Calculated properties

HSE06, as a correction to r²SCAN+rVV10 predicts that (NH4)2W3(S2)6S(10-10) in No. 157 (against: water) has an ionization energy (HSE06) of 5.40 eV and a HSE06 electron affinity of 2.74 eV.